{"compound": "CrAu₄", "space_group": "I4/m", "method": "PBEsol", "formation energy [eV/atom]": 0.05}
{"compound": "IrPt₃Cu₂Al₃", "space_group": "Pmm2", "method": "MACE-MPA-0 (machine-learned potential)", "volume [Å³/atom]": 16.7}
{"compound": "Lu₃Si₇", "space_group": "Cmmm", "method": "r2SCAN", "density of states within about 0.2 eV of the Fermi level [states/eV per atom]": 0.216}
{"compound": "CsKNa₂Hg₄P₄", "space_group": "I4mm", "method": "PET-OMAD-S (machine-learned potential)", "volume [Å³/atom]": 26.2}